Relaxed structures from a DFT study of Pd on Mg's site in MgZnSe2 (P-4m2)

They can include metastable forms and reference structures, such as a clean host or a free molecule. Learned potentials proposed many of the starting structures, and made any amorphous part.

A periodic cell (Mg23PdSe48Zn24, charge +2), relaxed in r2SCAN+rVV10:
96
Lattice="0 8.1612 11.6317 8.1612 -12.2419 0 8.1612 12.2419 0" pbc="T T T"
Mg 8.155 -4.123 0.012
Pd 0.015 0.002 0.001
Mg 8.163 4.139 0
Se 8.162 -6.216 1.507
Se 4.046 -2.028 1.514
Se 8.158 -2.047 1.5
Se 12.268 -2.027 1.511
Se 4.059 2.028 1.512
Se 12.268 2.033 1.51
Se 8.164 2.072 1.504
Se 4.086 6.121 1.513
Se 12.236 6.123 1.516
Se 8.16 6.227 1.507
Se 8.146 -10.389 1.626
Se 8.142 10.384 1.617
Zn 6.117 -6.123 2.877
Zn 10.206 -6.125 2.875
Zn 6.119 -2.02 2.875
Zn 10.196 -2.019 2.874
Zn 6.127 2.057 2.884
Zn 10.203 2.054 2.881
Zn 6.121 6.134 2.885
Zn 10.199 6.129 2.886
Zn 2.12 1.983 2.983
Zn 14.199 1.991 2.996
Zn 6.037 10.244 2.994
Zn 10.267 10.243 2.987
Se 6.103 -4.075 4.239
Se 10.217 -4.077 4.236
Se 6.103 0.015 4.26
Se 10.219 0.014 4.259
Se 2.042 4.066 4.261
Se 6.123 4.101 4.271
Se 10.201 4.096 4.274
Se 14.276 4.074 4.268
Se 6.134 8.168 4.285
Se 10.175 8.172 4.282
Se 14.255 -0.006 4.388
Se 10.216 12.23 4.386
Mg 8.161 -4.07 5.724
Mg 8.161 0.072 5.742
Mg 4.09 4.075 5.81
Mg 8.16 4.097 5.814
Mg 12.23 4.072 5.814
Mg 4.067 8.169 5.789
Mg 8.152 8.163 5.843
Mg 12.249 8.165 5.788
Mg 8.16 16.256 5.771
Mg 4.139 0.009 5.875
Mg 12.182 0.005 5.87
Mg 8.152 12.224 5.898
Se 8.159 -6.136 7.235
Se 8.164 -2.006 7.229
Se 8.162 2.05 7.341
Se 4.075 6.14 7.339
Se 12.243 6.139 7.348
Se 4.091 2.059 7.371
Se 12.231 2.053 7.37
Se 8.156 6.124 7.366
Se 4.065 10.174 7.367
Se 8.159 10.175 7.395
Se 12.26 10.168 7.376
Se 8.162 14.29 7.37
Zn 6.189 -1.953 8.636
Zn 10.144 -1.952 8.631
Zn 1.995 6.036 8.619
Zn 14.327 6.034 8.625
Zn 6.14 2.052 8.738
Zn 10.187 2.052 8.735
Zn 6.114 6.123 8.747
Zn 10.194 6.124 8.748
Zn 6.116 14.277 8.734
Zn 10.205 14.283 8.74
Zn 6.108 10.196 8.761
Zn 10.205 10.197 8.763
Se 1.831 8.163 9.992
Se 14.511 8.163 10.014
Se 6.139 -0.019 10.11
Se 10.194 -0.019 10.108
Se 2.03 4.11 10.107
Se 6.119 4.081 10.119
Se 10.193 4.08 10.117
Se 14.281 4.106 10.105
Se 6.043 8.157 10.138
Se 10.271 8.156 10.14
Se 6.119 12.248 10.115
Se 10.209 12.25 10.115
Mg 8.168 -0.124 11.63
Mg 4.075 4.082 11.629
Mg 12.232 4.08 11.629
Mg 3.95 8.16 11.623
Mg 8.155 8.17 11.617
Mg 12.365 8.163 11.622
Mg 4.081 12.242 11.63
Mg 12.248 12.246 11.628
Mg 8.155 16.453 11.615

A periodic cell (Mg23PdSe48Zn24, charge -2), relaxed in r2SCAN+rVV10:
96
Lattice="0 8.1612 11.6317 8.1612 -12.2419 0 8.1612 12.2419 0" pbc="T T T"
Mg 8.182 -8.262 0.006
Mg 8.161 -4.091 0.01
Mg 12.263 -4.066 0.008
Mg 8.171 8.253 0.015
Mg 3.6 0.016 0.13
Pd 0.687 0.08 0.095
Se 8.168 -6.148 1.504
Se 8.165 -2.035 1.519
Se 12.271 -2.026 1.524
Se 8.172 2.044 1.507
Se 12.261 2.03 1.518
Se 4.079 6.119 1.517
Se 8.172 6.138 1.495
Se 12.236 6.124 1.514
Se 8.187 10.262 1.498
Se 8.182 -10.22 1.552
Se 4.056 -2.061 1.56
Se 4.065 2.077 1.571
Zn 6.128 -6.118 2.889
Zn 10.196 -6.13 2.908
Zn 6.11 -2.038 2.888
Zn 10.226 -2.029 2.881
Zn 1.983 2.041 2.92
Zn 6.125 2.043 2.881
Zn 10.222 2.048 2.881
Zn 14.348 2.046 2.879
Zn 6.135 6.13 2.885
Zn 10.194 6.125 2.905
Zn 6.216 10.2 2.868
Zn 10.127 10.18 2.897
Se 6.119 -4.081 4.282
Se 10.202 -4.073 4.276
Se 2.046 -0.019 4.313
Se 6.111 0.007 4.274
Se 10.204 0.013 4.275
Se 14.306 0.003 4.273
Se 2.047 4.101 4.323
Se 6.157 4.082 4.268
Se 10.197 4.083 4.295
Se 14.253 4.098 4.285
Se 6.131 8.146 4.282
Se 10.201 8.131 4.322
Mg 8.162 -4.084 5.816
Mg 4.08 -0.025 5.826
Mg 8.151 0.028 5.79
Mg 12.273 0.038 5.774
Mg 4.116 4.047 5.785
Mg 8.163 4.112 5.837
Mg 12.238 4.106 5.83
Mg 16.295 4.059 5.789
Mg 8.153 8.144 5.828
Mg 4.089 8.152 5.801
Mg 12.246 8.151 5.829
Mg 8.16 12.21 5.822
Se 8.1 -6.154 7.291
Se 8.109 -2.009 7.289
Se 4.094 2.027 7.343
Se 8.166 2.058 7.343
Se 12.246 2.055 7.34
Se 4.137 6.079 7.277
Se 4.127 10.236 7.262
Se 8.159 14.265 7.336
Se 8.138 6.132 7.394
Se 12.244 6.128 7.37
Se 8.14 10.174 7.374
Se 12.254 10.184 7.362
Zn 10.196 -2.027 8.607
Zn 2.031 6.077 8.598
Zn 6.127 2.031 8.745
Zn 10.209 2.039 8.738
Zn 10.203 6.142 8.742
Zn 10.204 10.173 8.726
Zn 6.127 14.293 8.738
Zn 10.201 14.281 8.726
Zn 6.133 -2.159 8.805
Zn 6.077 6.188 8.795
Zn 14.29 6.231 8.808
Zn 6.078 10.132 8.765
Se 2.115 8.143 9.778
Se 6.137 -0.017 10.104
Se 10.202 -0.017 10.071
Se 2.033 4.087 10.076
Se 6.117 4.085 10.119
Se 10.208 4.084 10.119
Se 14.292 4.092 10.108
Se 10.209 8.16 10.146
Se 6.113 12.233 10.101
Se 10.212 12.233 10.1
Se 5.948 8.168 10.235
Se 14.493 8.159 10.231
Mg 4.057 4.1 11.625
Mg 8.1 8.162 11.6
Mg 12.363 8.161 11.577
Mg 4.062 12.229 11.621
Mg 12.262 12.232 11.629
Mg 8.16 12.253 11.618

A periodic cell (Mg23PdSe48Zn24, charge -1, atomic moments summing to 0.8 μB), relaxed in r2SCAN+rVV10:
96
Lattice="0 8.1612 11.6317 8.1612 -12.2419 0 8.1612 12.2419 0" pbc="T T T"
Mg 8.183 -8.288 0.003
Mg 4.061 -4.068 0.001
Mg 8.159 -4.114 0.006
Mg 12.252 -4.075 0
Pd 16.286 0.024 0.009
Mg 8.142 8.28 0.013
Se 8.168 -6.181 1.498
Se 8.149 -2.055 1.517
Se 4.047 -2.028 1.522
Se 12.238 -2.047 1.537
Se 4.094 2.037 1.527
Se 8.178 2.04 1.508
Se 12.285 2.022 1.521
Se 4.084 6.114 1.515
Se 12.247 6.114 1.509
Se 8.159 6.166 1.495
Se 8.243 -10.282 1.575
Se 8.096 10.294 1.558
Zn 6.133 -6.14 2.89
Zn 10.2 -6.133 2.895
Zn 6.093 -2.043 2.884
Zn 10.197 -2.046 2.895
Zn 2.067 2.043 2.94
Zn 6.132 2.035 2.889
Zn 10.231 2.029 2.876
Zn 14.361 2.013 2.886
Zn 6.129 6.119 2.893
Zn 10.196 6.128 2.884
Zn 6.118 10.192 2.937
Zn 10.132 10.226 2.885
Se 6.117 -4.09 4.266
Se 10.194 -4.09 4.276
Se 2.058 -0.004 4.318
Se 6.124 -0.003 4.279
Se 10.2 -0.001 4.278
Se 14.285 0.002 4.314
Se 2.068 4.096 4.313
Se 6.136 4.074 4.28
Se 10.196 4.073 4.259
Se 14.294 4.07 4.28
Se 6.113 8.132 4.307
Se 10.19 8.162 4.272
Mg 8.152 -4.09 5.806
Mg 4.091 -0.006 5.83
Mg 8.16 -0.006 5.808
Mg 12.243 0.009 5.808
Mg 0.009 4.079 5.812
Mg 4.106 4.085 5.83
Mg 8.171 4.08 5.813
Mg 12.239 4.061 5.782
Mg 4.07 8.147 5.816
Mg 8.162 8.152 5.818
Mg 12.232 8.151 5.796
Mg 8.169 12.237 5.827
Se 8.162 -6.129 7.322
Se 8.17 -2.044 7.312
Se 8.162 2.038 7.34
Se 12.24 2.042 7.341
Se 12.206 6.094 7.296
Se 4.111 10.207 7.307
Se 12.245 10.185 7.332
Se 4.09 2.039 7.358
Se 4.085 6.12 7.351
Se 8.16 6.113 7.353
Se 8.172 10.189 7.353
Se 8.168 14.282 7.351
Zn 6.137 -2.135 8.721
Zn 10.229 -2.064 8.692
Zn 6.13 2.008 8.747
Zn 10.202 2.036 8.731
Zn 6.117 6.118 8.738
Zn 10.207 6.123 8.731
Zn 14.256 6.113 8.677
Zn 2.03 6.2 8.742
Zn 6.123 10.183 8.725
Zn 10.217 10.189 8.734
Zn 6.123 14.28 8.732
Zn 10.204 14.313 8.748
Se 6.144 -0.054 10.096
Se 10.209 -0.011 10.086
Se 2.024 4.119 10.11
Se 6.117 4.065 10.116
Se 10.202 4.078 10.114
Se 14.278 4.08 10.093
Se 14.288 8.083 10.05
Se 2.014 8.216 10.075
Se 6.106 8.153 10.123
Se 10.223 8.155 10.124
Se 6.125 12.231 10.105
Se 10.216 12.246 10.108
Mg 12.323 8.139 11.614
Mg 4.002 8.17 11.606
Mg 8.163 8.152 11.62
Mg 4.074 12.229 11.623
Mg 12.268 12.22 11.625
Mg 8.169 12.262 11.629

A periodic cell (Mg23PdSe48Zn24, charge +1, atomic moments summing to 2.3 μB), relaxed in r2SCAN+rVV10:
96
Lattice="0 8.1612 11.6317 8.1612 -12.2419 0 8.1612 12.2419 0" pbc="T T T"
Mg 4.065 0.005 0.024
Mg 8.157 0.007 0.005
Mg 12.25 0.006 0.026
Pd 16.311 0.006 0.008
Mg 4.088 4.088 0.001
Mg 8.16 4.097 0.006
Mg 12.232 4.089 0.001
Se 8.16 -10.25 1.52
Se 8.161 -6.149 1.514
Se 4.087 -2.041 1.519
Se 8.162 -2.045 1.521
Se 12.242 -2.042 1.521
Se 4.08 2.048 1.528
Se 12.236 2.049 1.527
Se 8.157 2.053 1.532
Se 4.079 6.125 1.523
Se 12.239 6.125 1.526
Se 8.158 6.16 1.521
Se 8.164 10.258 1.514
Zn 6.121 -6.119 2.89
Zn 10.2 -6.119 2.892
Zn 6.131 -2.038 2.909
Zn 10.195 -2.038 2.907
Zn 2.072 2.022 2.92
Zn 6.123 2.045 2.921
Zn 10.191 2.045 2.922
Zn 14.246 2.022 2.921
Zn 6.117 6.124 2.896
Zn 10.2 6.125 2.898
Zn 6.088 10.225 2.915
Zn 10.239 10.228 2.908
Se 6.119 -4.084 4.279
Se 10.206 -4.085 4.28
Se 2.039 -0.003 4.303
Se 6.114 -0.001 4.292
Se 10.206 -0.002 4.291
Se 14.28 0 4.306
Se 2.021 4.076 4.271
Se 6.107 4.096 4.292
Se 10.198 4.095 4.293
Se 14.287 4.076 4.27
Se 6.131 8.175 4.274
Se 10.19 8.181 4.269
Mg 8.162 -4.077 5.796
Mg 4.091 0.001 5.834
Mg 8.16 0.014 5.807
Mg 12.228 -0.004 5.834
Mg 4.061 4.089 5.814
Mg 8.15 4.092 5.818
Mg 12.242 4.086 5.814
Mg 16.313 4.068 5.809
Mg 4.082 8.17 5.806
Mg 8.162 8.17 5.819
Mg 12.242 8.173 5.803
Mg 8.159 12.242 5.835
Se 8.158 -6.118 7.33
Se 8.163 -2.04 7.331
Se 4.073 2.05 7.341
Se 8.158 2.044 7.338
Se 12.244 2.046 7.342
Se 8.158 6.133 7.349
Se 8.16 14.289 7.346
Se 4.066 6.138 7.354
Se 12.248 6.141 7.351
Se 4.07 10.188 7.368
Se 8.162 10.201 7.355
Se 12.25 10.19 7.366
Zn 6.145 -1.997 8.715
Zn 10.178 -2 8.719
Zn 6.119 2.054 8.711
Zn 10.199 2.052 8.711
Zn 2.017 6.09 8.712
Zn 6.12 6.124 8.732
Zn 10.196 6.124 8.735
Zn 14.297 6.09 8.708
Zn 6.123 10.203 8.739
Zn 10.198 10.203 8.743
Zn 6.119 14.277 8.722
Zn 10.2 14.28 8.722
Se 6.112 0.009 10.107
Se 10.208 0.008 10.108
Se 2.043 4.084 10.108
Se 6.119 4.082 10.102
Se 10.195 4.08 10.103
Se 14.27 4.085 10.105
Se 1.966 8.163 10.123
Se 6.096 8.163 10.117
Se 10.22 8.162 10.119
Se 14.343 8.167 10.115
Se 6.123 12.247 10.109
Se 10.197 12.249 10.109
Mg 8.159 -0.009 11.6
Mg 4.086 4.077 11.629
Mg 8.156 4.072 11.63
Mg 12.226 4.078 11.629
Mg 8.156 16.339 11.599

A periodic cell (Mg23PdSe48Zn24, charge -2), relaxed in r2SCAN+rVV10:
96
Lattice="0 8.1612 11.6317 8.1612 -12.2419 0 8.1612 12.2419 0" pbc="T T T"
Mg 12.772 -0.052 0.12
Se 8.121 -10.328 1.416
Se 8.156 -6.143 1.484
Se 4.062 -2.012 1.509
Se 8.155 -2.027 1.499
Se 4.057 2.042 1.482
Se 12.276 2.049 1.519
Se 8.155 2.054 1.467
Se 4.08 6.128 1.495
Se 12.242 6.123 1.491
Se 8.145 6.19 1.451
Se 12.243 -2.084 1.572
Se 8.136 10.224 1.595
Zn 10.212 2.045 2.829
Zn 1.924 2.057 2.792
Zn 6.1 2.061 2.833
Zn 10.173 6.156 2.847
Zn 6.125 -6.115 2.882
Zn 10.19 -6.115 2.877
Zn 6.102 -2.019 2.87
Zn 10.192 -2.041 2.888
Zn 14.367 2.053 2.858
Zn 6.135 6.145 2.872
Zn 6.153 10.191 2.932
Zn 10.156 10.236 2.891
Se 6.117 0.035 4.247
Se 10.21 0.026 4.243
Se 2.052 4.083 4.242
Se 10.162 4.089 4.216
Se 6.118 -4.064 4.258
Se 10.193 -4.082 4.275
Se 14.274 0.015 4.309
Se 2.013 0.053 4.262
Se 6.124 4.092 4.254
Se 14.28 4.096 4.274
Se 6.115 8.126 4.326
Se 10.195 8.161 4.27
Mg 4.047 0.072 5.746
Mg 12.203 4.059 5.736
Mg 8.149 -4.079 5.806
Mg 8.17 0.048 5.756
Mg 12.235 -0.016 5.803
Mg 0.018 4.068 5.768
Mg 4.075 4.119 5.783
Mg 8.159 4.125 5.795
Mg 4.067 8.154 5.819
Mg 8.172 8.162 5.819
Mg 12.233 8.168 5.79
Mg 8.161 12.222 5.813
Se 8.22 -1.985 7.246
Se 12.188 6.083 7.243
Se 12.195 10.268 7.229
Se 8.206 -6.149 7.271
Se 12.22 2.043 7.308
Se 4.078 2.082 7.319
Se 8.154 2.077 7.311
Se 4.078 6.127 7.346
Se 4.079 10.195 7.34
Se 8.161 14.28 7.325
Se 8.181 6.136 7.366
Se 8.196 10.188 7.368
Zn 6.13 -1.943 8.555
Zn 14.283 6.119 8.591
Zn 10.192 2.04 8.712
Zn 6.117 2.073 8.71
Zn 6.12 6.155 8.721
Zn 6.126 10.187 8.713
Zn 6.108 14.298 8.695
Zn 10.198 14.312 8.723
Zn 10.196 -2.145 8.771
Zn 2.032 6.233 8.77
Zn 10.246 6.19 8.757
Zn 10.259 10.139 8.762
Se 14.167 8.221 9.703
Se 14.253 4.105 10.038
Se 6.132 0.026 10.051
Se 10.186 -0.004 10.07
Se 2.017 4.11 10.088
Se 6.107 4.107 10.106
Se 10.198 4.091 10.089
Se 6.117 8.172 10.127
Se 10.216 12.248 10.082
Se 6.113 12.251 10.078
Se 1.833 8.161 10.188
Se 10.385 8.158 10.208
Mg 3.952 8.17 11.548
Mg 8.152 -0.103 11.63
Mg 4.043 4.108 11.622
Mg 8.159 4.077 11.62
Mg 12.248 4.105 11.611
Pd 15.573 7.895 11.627
Mg 8.24 8.165 11.567
Mg 4.058 12.242 11.601
Mg 12.268 12.221 11.602
Mg 8.165 12.283 11.6
Mg 8.11 16.505 11.595

A periodic cell (Mg11PdSe24Zn12, charge -2), relaxed in r2SCAN+rVV10 with forces of up to 0.10 eV/Å left:
48
Lattice="-4.0806 -8.1612 -5.8158 4.0806 -8.1612 5.8158 -8.1612 4.0806 5.8158" pbc="T T T"
Zn -2.109 -10.23 -2.899
Zn -6.05 -6.081 -2.921
Zn -2.097 -6.074 -2.901
Se -2.022 -12.288 -1.53
Se -2.029 -8.151 -1.526
Se -6.134 -8.146 -1.511
Se -6.143 -4.05 -1.479
Se -2.04 -4.031 -1.508
Mg 0.007 -12.364 0.014
Mg -4.074 -8.156 -0.028
Mg -0.01 -8.165 0
Mg -8.26 -4.072 -0.019
Mg -4.079 -4.052 0.007
Mg -0.004 -3.961 0.024
Se -4.056 -10.199 1.491
Se -0.02 -10.238 1.469
Se -8.186 -6.113 1.533
Se -4.083 -6.119 1.524
Se -0.031 -6.092 1.47
Se -8.176 -2.04 1.537
Se 0.009 -1.982 1.545
Se 0.015 -14.323 1.555
Se -4.062 -2.031 1.558
Zn -6.11 -10.278 2.902
Zn -2.023 -10.211 2.898
Zn 2.005 -10.145 2.908
Zn 2.001 -6.186 2.906
Zn -6.141 -6.134 2.897
Zn -2.023 -6.133 2.906
Zn -6.128 -2.024 2.903
Zn -1.955 -2.048 2.91
Se 2.059 -8.166 4.247
Se -6.146 -12.25 4.257
Se -6.117 -8.183 4.265
Se -2.024 -8.17 4.296
Se -6.118 -4.085 4.288
Se -2.042 -4.109 4.316
Se -6.131 0.017 4.281
Mg -4.083 -8.175 5.805
Mg 0.096 -8.176 5.784
Mg -4.082 -4.097 5.838
Mg 0.03 -4.11 5.811
Mg -4.096 0.01 5.814
Se -4.083 -6.146 7.332
Se 0.045 -6.146 7.327
Se -4.092 -2.036 7.321
Zn -2.003 -6.064 8.715
Pd -4.088 -4.065 11.593

A periodic cell (Mg23PdSe48Zn24, charge -2), relaxed in r2SCAN+rVV10:
96
Lattice="0 8.1612 11.6317 8.1612 -12.2419 0 8.1612 12.2419 0" pbc="T T T"
Pd 8.535 -11.526 0
Mg 4.036 -4.054 0.014
Mg 8.146 -4.149 0.049
Mg 12.239 -4.062 0.02
Mg 8.115 0.003 0.02
Mg 4.061 4.081 0.012
Mg 8.157 4.104 0.004
Mg 12.267 4.074 0.018
Mg 3.84 0.056 0.057
Mg 8.142 8.3 0.065
Se 8.163 -6.286 1.425
Se 8.168 10.414 1.429
Se 8.144 -2.057 1.529
Se 4.03 -2.02 1.547
Se 12.25 -2.025 1.542
Se 8.136 2.059 1.535
Se 4.066 6.124 1.533
Se 12.231 6.129 1.53
Se 8.154 6.159 1.509
Se 12.212 2.038 1.554
Se 4.043 2.081 1.595
Se 8.096 -10.098 1.891
Zn 6.229 10.21 2.84
Zn 6.171 -6.155 2.861
Zn 10.136 -6.156 2.879
Zn 6.085 -2.037 2.897
Zn 10.203 -2.041 2.902
Zn 10.178 2.046 2.919
Zn 6.096 2.055 2.923
Zn 6.12 6.136 2.902
Zn 10.184 6.132 2.913
Zn 10.076 10.206 2.87
Zn 2.023 2.035 3.037
Zn 14.176 2.03 3.049
Se 6.114 -4.097 4.264
Se 10.177 -4.096 4.273
Se 6.106 0.005 4.299
Se 10.175 0.004 4.302
Se 6.126 4.099 4.304
Se 10.168 4.095 4.31
Se 6.124 8.168 4.283
Se 10.178 8.159 4.303
Se 14.238 -0.056 4.355
Se 2.06 4.13 4.386
Se 14.199 4.133 4.37
Se 10.214 12.195 4.366
Mg 8.143 -4.076 5.82
Mg 8.138 0.013 5.833
Mg 12.208 0.006 5.848
Mg 16.284 4.087 5.829
Mg 4.072 8.153 5.794
Mg 8.143 8.157 5.832
Mg 12.232 8.154 5.806
Mg 8.14 12.23 5.842
Mg 4.088 -0.018 5.867
Mg 4.107 4.096 5.864
Mg 8.141 4.114 5.855
Mg 12.18 4.137 5.879
Se 8.087 -6.117 7.338
Se 8.125 -2.03 7.33
Se 4.096 10.193 7.316
Se 4.087 2.04 7.379
Se 8.148 2.061 7.361
Se 12.238 2.066 7.355
Se 4.087 6.136 7.356
Se 8.124 6.143 7.398
Se 12.2 6.164 7.393
Se 8.144 10.186 7.38
Se 12.238 10.171 7.359
Se 8.146 14.281 7.365
Zn 10.191 -2.068 8.697
Zn 10.198 2.071 8.744
Zn 1.983 6.133 8.693
Zn 10.202 10.182 8.74
Zn 6.11 -2.14 8.793
Zn 6.123 2.031 8.787
Zn 6.077 6.172 8.799
Zn 10.17 6.16 8.777
Zn 14.249 6.243 8.822
Zn 6.091 10.172 8.758
Zn 6.112 14.316 8.763
Zn 10.188 14.289 8.755
Se 10.249 0.011 10.045
Se 2.039 8.157 9.976
Se 6.128 -0.031 10.108
Se 2 4.093 10.111
Se 6.103 4.094 10.144
Se 10.183 4.102 10.137
Se 14.276 4.112 10.131
Se 6.112 12.244 10.118
Se 10.208 12.232 10.123
Se 6.021 8.185 10.208
Se 10.193 8.179 10.171
Se 14.421 8.184 10.224
Mg 8.23 -0.478 11.523
Mg 12.33 8.167 11.613

A periodic cell (Mg23PdSe48Zn24, charge -1, atomic moments summing to 0.8 μB), relaxed in r2SCAN+rVV10:
96
Lattice="0 8.1612 11.6317 8.1612 -12.2419 0 8.1612 12.2419 0" pbc="T T T"
Mg 8.156 -4.11 0
Pd 16.058 0.23 0.002
Mg 8.136 8.281 0.013
Se 8.163 -6.171 1.495
Se 8.146 -2.053 1.512
Se 12.239 -2.053 1.534
Se 4.041 -2.027 1.514
Se 4.1 2.034 1.524
Se 8.177 2.039 1.508
Se 12.293 2.021 1.523
Se 4.08 6.111 1.512
Se 12.244 6.11 1.507
Se 8.152 6.162 1.49
Se 8.084 10.342 1.483
Se 8.265 -10.204 1.633
Zn 10.098 10.232 2.845
Zn 6.131 -6.14 2.887
Zn 10.194 -6.136 2.889
Zn 6.087 -2.042 2.878
Zn 10.196 -2.05 2.889
Zn 6.134 2.035 2.891
Zn 10.232 2.025 2.872
Zn 14.36 2.017 2.909
Zn 6.125 6.119 2.893
Zn 10.189 6.13 2.879
Zn 6.146 10.186 2.91
Zn 2.104 2.05 2.972
Se 6.11 -4.089 4.262
Se 10.189 -4.092 4.272
Se 2.053 -0.013 4.313
Se 6.122 -0.004 4.277
Se 10.201 -0.005 4.273
Se 14.284 -0.011 4.31
Se 2.079 4.108 4.325
Se 6.128 4.076 4.285
Se 10.187 4.072 4.251
Se 14.286 4.078 4.289
Se 6.111 8.135 4.298
Se 10.175 8.174 4.252
Mg 8.146 -4.094 5.799
Mg 4.087 -0.012 5.824
Mg 8.162 -0.008 5.801
Mg 12.242 -0.01 5.807
Mg 0.011 4.069 5.807
Mg 4.107 4.099 5.849
Mg 8.167 4.083 5.813
Mg 12.224 4.051 5.776
Mg 4.068 8.145 5.808
Mg 8.158 8.148 5.812
Mg 12.217 8.153 5.779
Mg 8.166 12.227 5.824
Se 8.164 -6.137 7.31
Se 8.173 -2.048 7.304
Se 8.16 2.036 7.332
Se 12.237 2.031 7.331
Se 12.184 6.09 7.278
Se 4.097 10.193 7.315
Se 12.238 10.18 7.327
Se 8.165 14.272 7.346
Se 4.087 2.035 7.353
Se 4.067 6.135 7.369
Se 8.151 6.115 7.355
Se 8.166 10.182 7.353
Zn 14.248 6.052 8.629
Zn 6.14 -2.133 8.704
Zn 10.22 -2.095 8.712
Zn 6.128 2.006 8.74
Zn 10.201 2.031 8.722
Zn 6.107 6.122 8.742
Zn 10.199 6.123 8.735
Zn 6.115 10.175 8.723
Zn 10.212 10.183 8.732
Zn 6.119 14.265 8.723
Zn 10.2 14.305 8.744
Zn 2.008 6.215 8.77
Se 14.245 8.042 9.982
Se 6.141 -0.062 10.088
Se 10.207 -0.015 10.077
Se 2.018 4.11 10.105
Se 6.113 4.062 10.111
Se 10.199 4.074 10.107
Se 14.273 4.062 10.084
Se 1.91 8.213 10.134
Se 6.085 8.153 10.13
Se 10.22 8.153 10.13
Se 6.118 12.222 10.101
Se 10.213 12.239 10.105
Mg 8.183 -0.115 11.625
Mg 4.056 4.091 11.628
Mg 12.247 4.083 11.627
Mg 12.331 8.135 11.621
Mg 3.964 8.17 11.594
Mg 8.152 8.153 11.618
Mg 4.066 12.227 11.622
Mg 12.266 12.218 11.623
Mg 8.164 12.259 11.625

A periodic cell (Mg11PdSe24Zn12, charge +2), relaxed in HSE06 with forces of up to 0.14 eV/Å left:
48
Lattice="-4.0806 -8.1612 -5.8158 4.0806 -8.1612 5.8158 -8.1612 4.0806 5.8158" pbc="T T T"
Se -4.066 -6.347 -4.204
Zn -6.199 -6.159 -2.811
Se -2.034 -12.243 -1.513
Se -6.132 -8.162 -1.452
Se -6.223 -4.098 -1.491
Se -2.098 -4.084 -1.512
Se -2.033 -8.162 -1.407
Mg -4.079 -12.225 0.006
Mg -8.321 -4.089 0.016
Mg -4.153 -4.1 0.027
Mg -0.026 -3.964 -0.026
Mg -4.099 -8.181 0.083
Se 0.008 -10.281 1.526
Se -8.188 -6.113 1.526
Se 0.032 -6.044 1.51
Se -8.191 -2.036 1.491
Se -4.086 -2.026 1.5
Se -4.075 -10.242 1.588
Se -4.079 -6.123 1.551
Se 0.005 -1.803 1.59
Zn -6.181 -10.108 2.835
Zn -2.016 -10.219 2.944
Zn -6.128 -6.109 2.911
Zn -2.019 -6.114 2.89
Zn -6.146 -2.046 2.882
Zn -10.112 -6.06 3.009
Zn -10.101 -2.092 3.009
Zn -2.14 -1.985 2.966
Se -6.389 -12.258 4.201
Se 2.295 -8.181 4.18
Se -6.105 -8.168 4.297
Se -1.889 -8.156 4.275
Se -6.138 -4.068 4.275
Se -1.987 -4.059 4.25
Se -6.169 0.011 4.268
Mg -3.998 -8.2 5.731
Mg -4.065 -4.067 5.723
Mg -8.132 -8.277 5.806
Mg 0.155 -8.156 5.82
Pd 4.061 -8.149 5.813
Mg -4.142 0.042 5.795
Mg -8.111 -4.085 5.864
Se -4.076 -6.135 7.211
Se -4.077 -2.03 7.248
Se 0.013 -6.11 7.334
Zn -6.057 -6.246 8.609
Zn -2.097 -6.219 8.603
Zn -6.061 -1.939 8.626

A periodic cell (Mg11PdSe24Zn12, charge +1, net moment 3 μB), relaxed in HSE06:
48
Lattice="-4.0806 -8.1612 -5.8158 4.0806 -8.1612 5.8158 -8.1612 4.0806 5.8158" pbc="T T T"
Zn -6.157 -6.145 -2.9
Se -2.055 -12.22 -1.535
Se -6.116 -8.168 -1.522
Se -2.044 -8.164 -1.512
Se -6.147 -4.099 -1.534
Se -2.07 -4.103 -1.543
Mg -4.089 -12.226 0
Mg -4.085 -8.173 0.017
Mg -8.171 -4.088 0.027
Mg -4.104 -4.099 -0.004
Pd -0.004 -0.001 0.002
Se -0.011 -14.331 1.478
Se -4.09 -10.213 1.55
Se 0.01 -10.215 1.533
Se -8.151 -6.131 1.516
Se -4.073 -6.127 1.52
Se 0.022 -6.107 1.528
Se -4.091 -2.051 1.506
Se -8.159 -2.036 1.508
Se -0.003 -1.992 1.476
Zn -6.143 -10.162 2.908
Zn -2.037 -10.202 2.918
Zn -10.168 -6.09 2.901
Zn -6.108 -6.115 2.907
Zn -2.033 -6.119 2.901
Zn -10.174 -2.073 2.9
Zn -6.124 -2.053 2.904
Zn -2.076 -2.021 2.9
Se -6.192 -12.241 4.327
Se -6.104 -8.151 4.301
Se -1.995 -8.156 4.294
Se 2.105 -8.157 4.322
Se -6.123 -4.082 4.293
Se -2.023 -4.064 4.268
Se -6.121 -0.01 4.29
Mg -4.05 -8.161 5.802
Mg -8.157 -8.148 5.772
Mg -8.151 -4.081 5.819
Mg -4.071 -4.073 5.788
Mg -8.173 -0.013 5.767
Mg -4.082 -0.003 5.809
Mg 0.014 -8.152 5.857
Se -4.079 -6.113 7.318
Se -4.072 -2.045 7.326
Se -0.025 -6.098 7.351
Zn -6.094 -6.157 8.705
Zn -2.076 -6.154 8.721
Zn -6.089 -2.002 8.708
